{"compound": "Cr₃N", "space_group": "P6₃22, hexagonal", "system": "under biaxial strain of -4.5% in the (0001) plane, other dimensions fixed", "method": "DFT-r2SCAN", "density of states within about 0.2 eV of the Fermi level [states/eV per atom]": 0.783, "energy relative to the unstrained cell [meV/atom]": 97.88, "mean in-plane stress, positive in tension [GPa]": -39.09}
{"compound": "MoN₃Ta₂", "space_group": "R32, rhombohedral", "system": "uniaxially strained by +1% along [0001]", "method": "AM05", "density of states within about 0.2 eV of the Fermi level [states/eV per atom]": 0.395}